Simulation summary

We ran r2SCAN on Fe interstitial in hydrogenated amorphous silicon nitride (a-SiN:H, 20 at.% H) (total cell charge 0, mean over cells of the lowest-energy site) (remark: this method missed its lab check; the glass is a bond-switching model; the guest binds to a flaw of the glass in some cells) and found that its separation of the iron atom from its closest neighbor is 1.77 Å.